α-Al2O3 (space group R-3c), V on Al's site, charge -1, 3 unpaired electrons; DFT (r2SCAN); distance from V to O (the 3 nearest O) 2.03 Å; stretching force constant between V and O (the 3 nearest O) 9.6 eV/Å²; distance from V to O (the 4th to 6th nearest O) 2.09 Å; stretching force constant between V and O (the 4th to 6th nearest O) 6.4 eV/Å²